Simulation summary

With HSE06 hybrid DFT, we obtain for interstitial H (charge 0; as H on metal; nearest metals Zn at 1.7 Å, Zn at 2.7 Å, Zn at 2.8 Å, Ga at 2.9 Å and Zn at 3.0 Å) in amorphous InGaZnO$_4$ (remark: not checked against measurements; a learned potential made the glass) an energy relative to the mean of the two neighbouring charge states (positive if this form is never stable, counting only the hydride at -1) of 2.08 eV.